Task: estimate the HSE06 result for the H–H complex (H_{i}–H_{i}) in o-HfO2 (Pca2_1, no. 29) (charge +1, spin 1/2, about C1 symmetry, nucleus: O with 4 Hf at 2.11 to 2.29 Å, 2.66 Å from the atom with the most spin) (remark: this charge is never the stable one; the electron may be partly the host's own).
Answer: smallest-magnitude principal value of the ¹⁷O hyperfine tensor -10.2 MHz, oxygen-17 hyperfine interaction tensor eigenvalue with the middle absolute value -10.6 MHz, ¹⁷O principal hyperfine coupling constant (largest in magnitude) -35.7 MHz and core contribution to the ¹⁷O Fermi contact term 6.03 MHz

Task: estimate the HSE06 result for the Sn–O complex (Sn_{Si}–O_{i}) in quartz (SiO2) (P3_221, no. 154) (charge +2, spin 1, about C1 symmetry, nucleus: O with 2 Si at 1.61 to 1.62 Å, 2.59 Å from the atom with the most spin).
Answer: smallest-magnitude principal value of the ¹⁷O hyperfine tensor 0.29 MHz, oxygen-17 hyperfine interaction tensor eigenvalue with the middle absolute value 0.36 MHz, ¹⁷O principal hyperfine coupling constant (largest in magnitude) -3.34 MHz and core contribution to the ¹⁷O Fermi contact term 0.69 MHz

Task: estimate the HSE06 result for a Cr atom occupying an Al lattice site in sapphire (Al2O3) (charge 0, spin 3/2, about C3 symmetry, nucleus: O with 3 Al at 1.84 to 1.96 Å and 1 Cr at 1.94 Å, 1.94 Å from the atom with the most spin, mean of 3 alike).
Answer: smallest-magnitude principal value of the ¹⁷O hyperfine tensor -0.02 MHz, oxygen-17 hyperfine interaction tensor eigenvalue with the middle absolute value 1.18 MHz, ¹⁷O principal hyperfine coupling constant (largest in magnitude) 5.15 MHz and core contribution to the ¹⁷O Fermi contact term 0.51 MHz